DFT results

formula	symmetry	system	experimental value	method	remark	result
Y3Cd4Al2	C2/m	-	-	DFT-HSE06	-	energy of formation -0.4 eV per atom
HfAlGe	No. 63	(001)-plane biaxial strain: +0.75%	-	DFT (LDA)	-	volume 17 Å³ per atom
Au2CuAs	No. 123	-	-	DFT-PBEsol	-	energy of formation 0.1 eV per atom
W3Co4Ag	No. 156	keeping the Ti3Co4Ag lattice	-	DFT-r2SCAN	-	net moment 0.7 μB per atom
Sb2SSeTe	No. 12	-3% biaxial strain parallel to (100), zero out-of-plane strain	-	rev-vdW-DF2	-	mean distance to the nearest neighbour 2.828 Å; shortest distance from Te to its first shell of neighbours 2.944 Å; longest distance from Te to its first shell of neighbours 2.966 Å
CaReSb2	No. 129	-	-	WC	doubtful: it includes the strain energy of another functional's geometry	energy of formation -0.2 eV per atom
LiMgSc8Ag2Zn4	P2/m	-	-	DFT-r2SCAN	-	lattice constant a 8.326 Å; lattice constant b 4.800 Å; lattice constant c 8.349 Å; density 4.583 g/cm³; mean distance to the nearest neighbour 2.887 Å; β of the conventional cell 109.5 °
HfRhPdZn	No. 119	-	-	DFT-r2SCAN	-	volume 15 Å³ per atom
In2Ga2AsSb3	R-3m	-0.75% uniaxial strain along [0001]	-	r2SCAN-L	-	volume 25 Å³ per atom
LaB4C4	No. 187	+2.4% biaxial strain parallel to (0001), zero out-of-plane strain	-	MS2	-	density of states within about 0.2 eV of the Fermi level 0.398 states/eV per atom; energy relative to the unstrained cell 21.58 meV/atom; mean in-plane stress, positive in tension 12.05 GPa
HgZnSSe	No. 186	-	-	MACE-MPA-0 (machine-learned potential)	-	volume 25 Å³ per atom
Zr4NiCu	No. 97	-	-	DFT (LDA)	doubtful: it includes the strain energy of another functional's geometry	energy of formation -0.2 eV per atom
ScAuAl	P-62m	-	-	r2SCAN+SOC	doubtful: it includes the strain energy of another functional's geometry	energy of formation -0.9 eV per atom
full-Heusler MnCo2Ge	-	-	ordered moment = 3.6 μB (L21, for Mn)	DFT-HSE06	-	density of states within about 0.2 eV of the Fermi level 0.378 states/eV per atom; spin polarisation near the Fermi level -11.30 %; largest spin moment on one atom 3.597 μB
MoPt2-type VNi2	-	+3.6% biaxial strain parallel to (001), zero out-of-plane strain	-	HISS	-	density of states within about 0.2 eV of the Fermi level 0.578 states/eV per atom; mean Fermi velocity 5.265 10⁵ m/s; energy relative to the unstrained cell 45.09 meV/atom; mean in-plane stress, positive in tension 16.90 GPa
SrCaIrPtSn4	No. 38	(001)-plane biaxial strain: +1%	-	DFT-HSE06	-	volume 24 Å³ per atom
C13H6S12	No. 2	-	-	rVV10	-	mean electron mass 2.16 electron masses
AsNO	I212121	-	-	DFT-PBEsol	-	mean electron mass 0.49 electron masses
Li2CdGeSe2Te2	No. 39	-	-	DFT-HSE06	doubtful: it includes the strain energy of another functional's geometry	energy relative to the Fmm2 order 107.6 meV/atom
Hf2Zr2Se7Te	No. 8	+2% strain along [001], no Poisson relaxation	-	HSE06+D3(BJ)	-	calculated band gap 0.4 eV
Ta2W3C2N3	Amm2	-4.5% biaxial strain in the (010) plane, other dimensions held	-	DFT-r2SCAN	-	calculated band gap 0.0 eV
SnGe4SiN8	No. 82	-	-	DFT-r2SCAN	-	elastic constant C33 276.8 GPa; elastic constant C44 138.0 GPa; Poisson's ratio (Hill average) 0.289; Vickers hardness (empirical estimate) 14.88 GPa; longitudinal speed of sound in a polycrystal 7.697 km/s; transverse speed of sound in a polycrystal 4.191 km/s
BaGa2HfO6	R-3	-	-	DFT-PBEsol	-	bulk modulus 108 GPa
Cu2SnTe3	No. 44	at p = 2 GPa	-	HSE12s	-	volume 28 Å³ per atom
TlInP2S6	No. 4	-	-	DFT-HSE06	-	density 3.510 g/cm³; mean distance to the nearest neighbour 2.184 Å; lattice constant a 6.572 Å; lattice constant b 9.694 Å; lattice constant c 8.536 Å; β of the conventional cell 93.97 °
Na3ScCl6	R3	-	-	SCAN	doubtful	hole mass (harmonic mean over directions) 5.143 m_e
cadmium orthogermanate	No. 139	keeping the Pb2GeO4 lattice	-	vdW-DF-C09	-	density of states within about 0.2 eV of the Fermi level 0.154 states/eV per atom
potassium tetrachloroplumbate(II)	No. 12	-	-	DFT-r2SCAN	-	calculated smallest direct gap 3.983 eV
CoZr4N5	I4/m	-	-	DFT-r2SCAN	not the ground state	density 7.020 g/cm³; mean distance to the nearest neighbour 2.233 Å; lattice constant a 7.184 Å; lattice constant c 4.527 Å; mean distance from the Co site to its 6 nearest neighbours 2.304 Å
Gd2CoAl4Si2	No. 139	-	-	PET-OMat-S (machine-learned potential)	-	shear modulus (Hill average) 63.33 GPa; Young's modulus (Hill average) 153.6 GPa; elastic constant C11 177.0 GPa; elastic constant C12 46.21 GPa; elastic constant C13 41.93 GPa; elastic constant C33 188.8 GPa
CdMnSn	P4/nmm	-	-	DFT-HSE06	not the ground state	volume 22 Å³ per atom
YSb2O4Cl	No. 123	-	-	MACE-MPA-0 (machine-learned potential)	without LO-TO splitting	top optical phonon 533 cm⁻¹